{"compound": "PdAg2O2", "space_group": "Immm", "method": "r²SCAN + spin-orbit coupling", "remark": "The undoped crystal's own electrons and holes change the coefficient by 10 μV/K or more up to 10¹⁸ per cm³ at 300 K, up to 10²⁰ at 600 K and up to 10²⁰ at 900 K, and the second set's often at heavier doping and lower temperature too. Those values, of which some even have their sign reversed, hang on the gap, and on giving electrons and holes the same relaxation time. r2SCAN usually makes a gap too narrow. HSE06 gives these bands a gap of 1.10 eV", "σ_cc/τ at zero doping and T = 300 K [×10¹⁸ per Ω m s]": 0.011, "σ_cc/τ at zero doping and T = 600 K [×10¹⁸ per Ω m s]": 0.44, "σ_cc/τ at zero doping and T = 900 K [×10¹⁸ per Ω m s]": 2.1}
{"compound": "BaSr4Au2O8", "space_group": "I4/mmm", "method": "DFT (r2SCAN)", "phonon contribution to the Helmholtz free energy (T = 50 K) [meV per atom]": 48, "phonon contribution to the Helmholtz free energy (T = 100 K) [meV per atom]": 46, "phonon contribution to the Helmholtz free energy (T = 200 K) [meV per atom]": 31, "phonon contribution to the Helmholtz free energy (T = 298 K) [meV per atom]": 8, "phonon contribution to the Helmholtz free energy (T = 600 K) [meV per atom]": -103, "phonon contribution to the Helmholtz free energy (T = 1000 K) [meV per atom]": -308}